* Mg3Zn3Se5Te [P3m1]: DFT (r2SCAN) (remark: without LO-TO splitting) highest-frequency Γ mode without LO–TO splitting 328 1/cm
* FH2Na3 [I4/mmm]: DFT (PBEsol) static dielectric constant κ 8
* 3R-TaSe2 [R3m], at 6 GPa: HSE06+D3(BJ) density of states N(E) averaged over approximately EF ± 0.2 eV 0.579 states/eV per atom, mean Fermi speed 3.890 10⁵ m/s
* HfO3Sn [R3m], (0001) plane strained biaxially by -3%: mBEEF volume 14 Å3/atom